amorphous InGaZnO4 (a-InGaZnO4), O atom (neighbours Ga at 1.87 Å (which has 4 O), Zn at 1.89 Å (4 O), Zn at 1.96 Å (4 O); 2.54 Å from the defect) at an O vacancy (charge 0; the missing O was bonded to 1 In and 3 Zn; nearest metals In at 1.6 Å, Zn at 1.8 Å, Zn at 2.2 Å, Zn at 2.6 Å and In at 3.2 Å) by DFT (r2SCAN) (remark: not checked against measurements; a learned potential made the glass; with the core hole its sign may differ) → initial-state oxygen 1s core-electron binding energy minus its mean value in the film without defects -0.26 eV, initial-state O 1s core-level shift (CLS) from the same atom's binding energy in the pristine structure 0.31 eV